First-principles data

(110)-oriented silicon with hydrogen surface termination outside the reaction site, band of the bend of GeH bonded to Ge and two Si (2 modes per cell) at the reacting site before the step Cl* + H* → HCl(g) (at two bonded surface atoms (Ge-Cl and Ge-H)), 1.3 nm² cell; DFT (PBEsol) (remark: not checked against measurements; rough, from few k-points); infrared intensity (per cell, summed over both in-plane directions) 480 km/mol